DFT results

compound  system  functional  remark  La 3d binding energy shift from the defect-free crystal in the initial-state approximation, for one atom 5.6 Å from the defect centre (lower value of 2 site types at this distance) [eV]  La 3d BE shift vs. defect-free bulk in the initial-state approximation (single atom 5.6 Å from the defect centre, higher-valued of 2 environments at this distance) [eV]
A-La2O3  Hf-Hf pair (Hf(La)–Hf(La)), O site (4 × La, 2.37–2.45 Å), q = +2  r2SCAN  such values missed their lab check, which had only other elements  0.15  0.23